Calculated properties

r2SCAN+rVV10 run on TmNb2Al4 intermetallic (space group I4/mmm), (112) slab finished: E_surf = 2.03 J/m2